With rVV10, we obtain for trigonal Mo3 S6 Te2 Ti1 in P3m1, #156 (lattice fixed to that of ZrMo<sub>3</sub>S<sub>6</sub>Te<sub>2</sub>) a net magnetic moment of 0.01 μB per atom. Calculations on HfPb2 in P4/nmm (on the lattice of HfSb2) with HSE yield a lowest optical phonon at the zone centre (negative if imaginary) of 29.98 cm⁻¹. With WC, we obtain for tetragonal Ga1 Hf2 Sb3 in P-4m2, #115 (at p = 3 GPa) a density of states within about 0.2 eV of the Fermi level of 0.357 states/eV per atom. Calculations on monoclinic Mg1 Se4 V2 in C2/m, #12 with SOGGA yield a calculated band gap of 0.00 eV.